When a free-standing (001) film of 6 cation layers cut from polar orthorhombic (Pca21) ZrO2 (polar axis c, at +3% biaxial strain, with 1 × (OH⁻ added on the positive face and H⁺ added on the negative face) per 28 Å² cell) is calculated with LDA on r2SCAN+rVV10 geometries (remark: not checked against measurements; includes the effect of the field from its faces' net charge), the excess energy per surface area (mean of both faces, relative to the equally strained crystal and free H2O at 0 K) is 1.204 J/m² and the energy relative to the bulk monoclinic (P21/c) phase without strain and free H2O at 0 K is 522.2 meV per cation.

We ran scalar-relativistic r2SCAN on an isolated Al⁰–Y⁰ atom pair (lowest electronic state found, unrestricted calculation) and found that its expectation value of S² at a separation of 0.2 Å is 2.01, its expectation value of S² at a separation of 0.25 Å is 2.00, its expectation value of S² at a separation of 0.3 Å is 2.00, its expectation value of S² at a separation of 0.35 Å is 2.00, its expectation value of S² at a separation of 0.4 Å is 2.00 and its expectation value of S² at a separation of 0.45 Å is 2.01.

When the gas-phase ligand exchange RhCp(CO)2 + Al(CH3)3 → Rh(CH3)(CO)2 + Al(CH3)2Cp is calculated with ωB97M-V//ωB97X-D3(BJ) (remark: not checked against measurements), the reaction enthalpy ΔHr (298 K) is 149.8 kJ/mol, the free enthalpy of reaction ΔrG at 100 °C and 1 bar is 141.6 kJ/mol, the free enthalpy of reaction ΔrG at 200 °C and 1 bar is 139.4 kJ/mol, the free enthalpy of reaction ΔrG at 300 °C and 1 bar is 137.3 kJ/mol and the free enthalpy of reaction ΔrG at 400 °C and 1 bar is 135.1 kJ/mol.

We ran DFT (r2SCAN) on an ordered alloy with C substituting for 1 of 16 Si atoms in silicon (Si) (space group Fd-3m) (electrically neutral F-43m cell of Si15C, tensile test along [111], fully relaxed apart from the imposed strain) (remark: the structure may change to another form before the highest stress) and found that its separation of the silicon–carbon neighbours most extended by the load at 20% applied tensile strain is 3.925 Å, its separation of the silicon–carbon neighbours most extended by the load at 22.5% applied tensile strain is 4.091 Å and its separation of the silicon–carbon neighbours most extended by the load at 25% applied tensile strain is 4.248 Å.

When an H atom (neighbours Zn at 1.62 Å (which has 3 O), Zn at 1.69 Å (3 O); nearest O at 2.75 and 2.84 Å) at an O vacancy holding one H (charge 0; as H on metal; the missing O was bonded to 1 In and 2 Zn; nearest metals Zn at 1.3 Å, Zn at 2.1 Å, In at 2.1 Å, Ga at 3.1 Å and Zn at 3.7 Å) in InGaZnO4 (amorphous, low density, 5.53 g/cm³) is calculated with DFT (r2SCAN) (remark: not checked against measurements; a learned potential made the glass; it may ionize in a larger cell; this form is never the stable one in HSE06), the ¹H Fermi contact hyperfine coupling is 101 MHz, the principal value of A(¹H) with the smallest magnitude is 99.0 MHz, the ¹H hyperfine coupling tensor principal component (intermediate in magnitude) is 99.0 MHz and the principal ¹H hyperfine coupling constant of greatest magnitude is 105 MHz.

We ran r2SCAN+rVV10 on the reaction O-H* + Ti(OiPr)4 → O-Ti(OiPr)3* + iPrOH (first ligand exchange) on monoclinic HfO2(001) with a bridging hydroxyl coverage of 7.6 OH/nm² (1.06 nm² slab cell) (remark: not checked against measurements) and found that its binding energy before reaction (negative if bound) is -2.52 eV, its ΔE_rxn from the separated reactants to the separated products is -2.06 eV, its E(separated products, best site found) − E(separated reactants) is -2.43 eV, its E_rxn with the gaseous product still adsorbed, relative to the separated reactants is -2.72 eV and its E_des of the gaseous product is 0.67 eV.

We ran optB88-vdW//r2SCAN+rVV10 on the reaction MoCl5 → MoCl4* + Cl* at a full inhibitor layer of bis(dimethylamino)dimethylsilane (bound by SiMe2(NMe2)2 → SiC6H17N2* + ½ H2; 2.0 per nm²) on bare Mo(110) (1.54 nm² cell) (remark: not checked against measurements; from a constrained structure, not a true saddle; the inhibitors move aside, over an unknown barrier) and found that its transition-state energy relative to the separated reactants is -5.07 eV.

We ran r2SCAN on r2SCAN+rVV10 geometries on reacted CO (turned into C2H3O (with CH3 from the slab, on Si)) on α-cristobalite SiO2(101) surface with 4.9 Si-CH3 groups per nm² (θ = 0.61 nm⁻²) (remark: other products may be lower) and found that its adsorbate-induced VL shift vs. the surface before adsorption is 0.14 eV.

When the etch step (*Ge)2GeF2 + HF(g) → (*Ge)GeF3 + *GeH (HF breaking the Ge-Ge back bond; once the site has reacted with 1 HF) on H-terminated Ge(100)-(2×1) (one H per dimer atom) (periodic slab with a lateral area of 1.28 nm²) is calculated with r2SCAN+rVV10, the Ge–F distance of the newly created bond at the product geometry is 1.73 Å and the Ge–H distance of the newly created bond at the product geometry is 1.55 Å.

We ran r2SCAN-D4//ωB97X-D3(BJ) on the gas-phase dissociative ionization e⁻ + SnFBr → SnF⁺ + Br + 2 e⁻ (remark: not checked against measurements) and found that its thermodynamic energy threshold E_thr at 0 K is 10.90 eV.

We ran r2SCAN with spin–orbit coupling + Boltzmann transport with a constant relaxation time on LaPt2Ge2 (space group P4/nmm) (r2SCAN structure) (remark: the same calculation in r2SCAN missed its lab check on Hall coefficients for a constant mean free path; so anisotropic that a polycrystal's value can lie far from the mean) and found that its initial slope dρ_H/dB of the ordinary Hall resistivity for B ∥ a at 295 K (negative if electron-like) is 2.28 ×10⁻¹⁰ m³/C, its RH (ordinary, B → 0, B ∥ c, T = 295 K, negative if electron-like) is -0.974 ×10⁻¹⁰ m³/C and its direction-averaged initial slope dρ_H/dB of the ordinary Hall resistivity at 295 K (negative if electron-like) is 1.20 ×10⁻¹⁰ m³/C.

We ran PBE0-D3(BJ)/SMD//B3LYP-D4 on the aqueous cleavage of the Si-N bond of SiCl(OH)2-NHSiH3 (a cluster model of nitride with leftover Cl) by HF with H3O⁺ (3 more waters included explicitly, 1 mol dm⁻³ etchant with its components already associated, proceeds associatively) (remark: this method missed its lab check; ωB97M-V's Si-N barriers are far below those from measured etch rates) and found that its activation free energy at 25 °C (largest rise from the reactants or any earlier minimum) is 50.1 kJ/mol and its log10 of the Eyring rate constant per bond (s⁻¹) at 25 °C and 1 M preassociated etchant is 4.0.

We ran harmonic transition-state theory on rev-vdW-DF2 on HCOOH* + F* -> HCOO* + HF* on Ru (0001) (remark: this method missed its lab check on barriers) and found that its log10 of the backward rate constant in site⁻¹ s⁻¹ at 300 °C and unit coverages is 9.7.

We ran DFT (PBEsol) on monoclinic (P21/c) Hf0.5Zr0.5O2 with Al on 3.12% of the cation sites and Ta on 3.12% of the cation sites (stress-free, one quasi-random Hf15Zr15AlTaO64 cell) (remark: not checked against measurements) and found that its average high-frequency dielectric constant ε∞ is 5.12.

When gaseous NiCl2(NCMe)⁻ (in loosely held pieces, anion of: (acetonitrile)dichloronickel) is calculated with ωB97M-V//ωB97X-D3(BJ), the ground-state 2S + 1 value is 2.

When the gas-phase dissociative ionization e⁻ + SO2Br → SOBr + O⁺ + 2 e⁻ is calculated with ωB97M-V//ωB97X-D3(BJ) (remark: not checked against measurements), the thermodynamic energy threshold E_thr at 0 K is 17.48 eV.